Calculated properties

Task: estimate the PET-OMat-S (machine-learned potential) result for Cs2TcBr6 (Fm-3m, No. 225).
Answer: formation energy per atom -1.27 eV per atom

Q: What does DFT (PBEsol) give for the PtNi6Zn2(100) surface (C2/m, No. 12) (11.3 Å film)?
A: The WF is 4.51 eV.

Q: What does TM give for a neutral silicon monovacancy (V_Si) (site 2 of 7) in GeSi7C2 (R3m, No. 160) (30-atom cell)?
A: The density of states within about 0.4 eV of the Fermi energy is 0.178 states/eV per atom.

Task: estimate the PET-OMat-S (machine-learned potential) result for Ir2AuZn3 (P4/mmm).
Answer: formation energy per atom -0.19 eV per atom

Q: What does DFT (r2SCAN) give for the (11-20) surface of HfTa2NbC4 (R3m) (6.3 Å film)?
A: The density of states within about 0.2 eV of the Fermi energy is 0.387 states/eV per atom.

Task: estimate the SCAN result for LuGe (P21/m).
Answer: density of states within about 0.4 eV of the Fermi energy 0.425 states/eV per atom

Q: What does DFT (r2SCAN) give for LaCuZnGa2 (I-4m2, No. 119)?
A: The formation energy per atom is -0.54 eV per atom.

Q: What does DFT (PBEsol) give for the Sc2Ru3Al(100) surface (Cmmm, No. 65) (8.7 Å film) (remark: doubtful)?
A: The density of states within about 0.2 eV of the Fermi energy is 1.002 states/eV per atom.